First-principles data

(10$\bar{1}$0) CaSb surface (space group #194), d$_{slab}$ = 8.2 Å by PBEsol+D3(BJ) (remark: doubtful: it includes the strain energy of another functional's geometry) => surface energy 0.8 J/m2
(100) Co$_2$GaY$_2$ surface (space group #65), d$_{slab}$ = 5.6 Å by GGA-PBEsol => surface energy 1.6 J/m2
TaFeB4 (space group P6/mmm), (11-20) surface, 9.3 Å film by LDA (remark: doubtful: it includes the strain energy of another functional's geometry) => surface energy 3.2 J/m2
Ta8Sn (space group I4/mmm), (100) surface, 14.7 Å film by HSE (remark: doubtful: it includes the strain energy of another functional's geometry) => surface energy 3.2 J/m2
(100) MoO$_6$V$_2$ surface (space group #136), d$_{slab}$ = 9.3 Å by GGA-PBEsol (remark: doubtful) => surface energy 0.9 J/m2
(001) Nb$_2$Pt$_3$ surface (space group #71), d$_{slab}$ = 21.2 Å by vdW-DF3-opt1 (remark: doubtful: it includes the strain energy of another functional's geometry) => surface energy 2.7 J/m2
(100) Co$_2$Ge$_2$Pd surface (space group #127), d$_{slab}$ = 6.8 Å by LDA (remark: doubtful: it includes the strain energy of another functional's geometry) => surface energy 2.5 J/m2
(010) Al$_2$FeLiO$_6$ surface (space group #12), d$_{slab}$ = 12.6 Å by GGA-PBEsol (remark: not the ground state) => surface energy 1.5 J/m2
(11$\bar{2}$0) ordered Cs$_{0.8}$K$_{0.2}$H surface (space group #166), d$_{slab}$ = 4.3 Å by r²SCAN => surface energy 0.2 J/m2
(11$\bar{2}$0) CaHfO$_3$ surface (space group #148), d$_{slab}$ = 5.5 Å by HISS (remark: doubtful: it includes the strain energy of another functional's geometry) => surface energy 1.3 J/m2
(100) BaInP surface (space group #129), d$_{slab}$ = 11.3 Å by r²SCAN => surface energy 0.6 J/m2
FeCo4Ni (space group P3m1), (11-20) surface, 3.7 Å film by MEAM (force field) => surface energy 2.1 J/m2
(110) Ga$_2$NP surface (space group #26), d$_{slab}$ = 6.1 Å by PET-OMAD-S (machine-learned potential) => surface energy 0.8 J/m2
(100) Ge$_2$Pd$_7$Sn surface (space group #139), d$_{slab}$ = 8.0 Å by rev-vdW-DF2 (remark: doubtful: it includes the strain energy of another functional's geometry) => surface energy 1.4 J/m2
(11$\bar{2}$0) BaPt surface (space group #194), d$_{slab}$ = 5.0 Å by SCAN+rVV10 => surface energy 0.7 J/m2
(001) Co$_4$Ge$_6$Zr surface (space group #121), d$_{slab}$ = 12.8 Å by r²SCAN+rVV10 => surface energy 1.5 J/m2
CaPd4Ge2 (space group P42/mnm), (001) surface, 9.6 Å film by GGA-PBEsol => surface energy 1.5 J/m2
(11$\bar{2}$0) CoCu$_2$Pt$_2$ surface (space group #160), d$_{slab}$ = 8.0 Å by EAM (force field) => surface energy 2.5 J/m2
Rb2IrO2F4 (space group C2/m), (110) surface, 15.5 Å film by LDA (remark: doubtful: it includes the strain energy of another functional's geometry) => surface energy 0.4 J/m2
Ag2In3Bi (space group Fmm2), (110) surface, 4.9 Å film by HSE (remark: doubtful: it includes the strain energy of another functional's geometry) => surface energy 0.4 J/m2
YbCuBi (space group P63mc), (10-10) surface, 7.9 Å film by MACE-MPA-0 (machine-learned potential) => surface energy 0.8 J/m2
Cu5Ge (space group C2/m), (100) surface, 11.4 Å film by HSE (remark: doubtful: it includes the strain energy of another functional's geometry) => surface energy 1.3 J/m2
(11$\bar{2}$0) C$_2$InSSc$_4$ surface (space group #187), d$_{slab}$ = 6.7 Å by HSE (remark: doubtful: it includes the strain energy of another functional's geometry) => surface energy 1.6 J/m2
(100) MoNi$_8$ surface (space group #139), d$_{slab}$ = 11.2 Å by HISS (remark: doubtful: it includes the strain energy of another functional's geometry) => surface energy 2.5 J/m2
Mg2MnGaN4 (space group Pmn21), (110) surface, 8.5 Å film by HISS (remark: doubtful: it includes the strain energy of another functional's geometry) => surface energy 1.4 J/m2
(11$\bar{2}$0) Cl$_6$LaNa$_3$ surface (space group #148), d$_{slab}$ = 14.0 Å by r²SCAN => surface energy 0.3 J/m2
(010) O$_4$STe surface (space group #46), d$_{slab}$ = 12.3 Å by GGA-PBEsol => surface energy 0.4 J/m2
BaGdO3 (space group R-3c), (10-10) surface, 7.1 Å film by GGA-PBEsol => surface energy 1.0 J/m2
(110) As$_2$Ga$_3$P surface (space group #20), d$_{slab}$ = 15.9 Å by WC (remark: doubtful: it includes the strain energy of another functional's geometry) => surface energy 1.0 J/m2
(100) AsGa$_5$N$_2$P$_2$ surface (space group #44), d$_{slab}$ = 3.6 Å by GAM (remark: doubtful: it includes the strain energy of another functional's geometry) => surface energy 0.3 J/m2
(100) Co$_3$MoNi$_4$ surface (space group #139), d$_{slab}$ = 3.5 Å by EAM (force field) => surface energy 2.0 J/m2
(11$\bar{2}$0) BiKSTe surface (space group #160), d$_{slab}$ = 6.4 Å by GGA-PBEsol => surface energy 0.5 J/m2